Calculations on an In vacancy near the interface of HfO2 on In-terminated InAs(001) (3.5 Å into the InAs from interface 2, the lower cation-terminated (001) face of InAs against HfO2, at a site bonded to 4 As) with HSE06 (remark: one site in one model; one charge is only metastable; a nearby site is lower; a lower state of another sort isn't counted; this method missed its lab check; includes rebonding) yield a vertical level above valence band of InAs (charge -2 to -3) of 1.27 eV, a relaxation energy after the vertical transition (charge -2 to -3) of 0.77 eV, a vertical level above valence band of InAs (charge -3 to -2) of 0.05 eV, a relaxation energy after the vertical transition (charge -3 to -2) of 0.45 eV and a mass-weighted displacement ΔQ between the charge states (-2/-3) of 10.7 amu^½ Å.